Simulation summary

Task: estimate the TM result for the strontium magnesium gold germanide SrMgAu2Ge2 (space group P-3m1) (remark: doubtful: it includes the strain energy of another functional's geometry).
Answer: formation energy -0.5 eV per atom

Task: estimate the r2SCAN meta-GGA result for VNiGa intermetallic (space group P63/mmc).
Answer: formation energy -0.3 eV per atom